A C atom (in a molecule with no bond to the surface; bonded to 3 H and Hf) of intact adsorbed Hf(MeCp)2Me(OMe) on α-cristobalite SiO₂ (101) with silanol number αOH = 4.9 nm⁻² (single silanols) (coverage 0.61 per nm²) was studied in HSE06 ΔSCF on r2SCAN+rVV10 geometries (remark: not checked against measurements), where its core-level C 1s binding-energy shift (relative to C bonded to 3 H and Hf in gaseous Hf(MeCp)2Me(OMe)) equals 0.30 eV.